Simulation summary

formula & system & method & remark & ¹⁷O quadrupolar coupling constant C_Q [MHz] \\
\hline
amorphous InGaZnO4 (cooled at 3 K/ps) & O atom (bonded to 2 In and 2 Zn; 2.58 Å from the defect) at interstitial H (charge -1; as H on metal; nearest metals Zn at 1.6 Å, Zn at 1.9 Å, In at 2.5 Å, Zn at 2.7 Å and In at 2.8 Å) & HSE06 on r²SCAN geometries & such values missed their lab check; a learned potential made the glass; usually not the lowest form at this charge; includes a lasting rearrangement of the glass & -2.26 \\